formula & symmetry & case & method & remark & formation energy [eV per atom] & experiment \\
\hline
Ge2SiN4 & Pm & - & PBEsol & doubtful & -0.47 & - \\
zinc-blende ZnS & F$\bar{4}$3m & - & PET-OMat-S+D3(BJ) (machine-learned potential) & - & -0.88 & formation enthalpy -203 kJ/mol (zinc blende, 298 K) \\
MnP-type CoP & - & - & PBEsol & - & -0.72 & formation enthalpy -125.6 kJ/mol (298 K, relative to white phosphorus) \\
intermetallic Ti$_6$Ir$_7$Al$_{16}$ & Fm$\bar{3}$m & - & PET-MAD-S 1.6 (machine-learned potential) & - & -0.85 & - \\
intermetallic Ni$_6$CuAgAl$_8$ & Cmmm & - & PBE & doubtful: it includes the strain energy of another functional's geometry & -0.49 & - \\
intermetallic Au$_3$AgIn & P3m1 & - & PBE & - & -0.07 & - \\
Y$_2$BiSbO$_7$ & Imma & - & PBE & - & -2.39 & - \\
Ge$_3$Si$_3$N$_8$ & Cc & - & PBE & - & -0.52 & - \\
Al$_{12}$SbP$_3$As$_8$ & Cm & - & PBE & - & -0.48 & - \\
Zr$_3$CN$_2$ & I4/mmm & - & PET-OMat-S (machine-learned potential) & - & -1.55 & - \\
VNbCN & P3m1 & - & PBE & - & -0.74 & - \\
scandium aluminum nitride (ScAlN$_2$) & Cm & - & r2SCAN & - & -1.78 & - \\
yttrium scandium tantalum oxide (YScTa$_2$O$_8$) & P2 & - & MS2 & doubtful: it includes the strain energy of another functional's geometry & -3.26 & - \\
α-cristobalite GeO$_2$ & - & - & r2SCAN & - & -1.77 & GeO2 (phase not stated): formation enthalpy -580 kJ/mol, or -2.004 eV/atom (298 K) \\
WVS3Te & Pmn21 & - & PBE+D3(BJ) & - & -0.74 & - \\
PbSi$_2$Ge$_3$ & P3m1 & - & PET-OMat-S (machine-learned potential) & - & 0.19 & - \\
Pt$_2$Se$_3$S & - & two-dimensional structure & SevenNet-l3i5 (machine-learned potential) & - & -0.38 & - \\
tetragonal SrSnO$_3$ & - & - & rSCAN & - & -2.52 & - \\
Pd16SbPI2 & I-4 & - & MACE-MPA-0 (machine-learned potential) & - & -0.13 & - \\
Fe14CoPd & Pm-3m & - & PET-OMat-S (machine-learned potential) & - & 0.01 & - \\
zinc cadmium mercury sulfide (Zn$_2$CdHgS$_4$) & P$\bar{4}$2m & - & PBEsol & - & -0.64 & - \\
lanthanum scandium aluminum oxide (La$_2$ScAlO$_6$) & I4/m & - & PBE & doubtful: it includes the strain energy of another functional's geometry & -3.34 & - \\
monoclinic AlAs6Ga4In & Cm & - & PBEsol & - & -0.31 & - \\
2H-CuInO2 & P63/mmc & - & r2SCAN+rVV10 & - & -1.36 & - \\